Calculated properties

hydroxylated monoclinic ZrO2(-111), with 4.5 bridging OH per nm², reaction [C5H7O2]* + Ru(EtCp)2 → EtCp* + [C5H7O2]Ru(EtCp)* (Ru(EtCp)2 = bis(ethylcyclopentadienyl)ruthenium) at a full inhibitor layer of acetylacetone (enol) (bound by Hacac + OH* → C5H7O2* + H2O; 3.0 per nm²), 1.33 nm² cell, gas at 10 Pa by transition-state theory on rev-vdW-DF2//r2SCAN+rVV10 (remark: not checked against measurements; from a constrained structure, not a true saddle; the final products' energy is unknown; with estimated vibrations) -> lg(r<sub>net</sub> / s⁻¹) per site, competing pathways excluded, T = 150 °C -68.2, lg(r<sub>net</sub> / s⁻¹) per site, competing pathways excluded, T = 250 °C -55.5, lg(r<sub>net</sub> / s⁻¹) per site, competing pathways excluded, T = 350 °C -46.9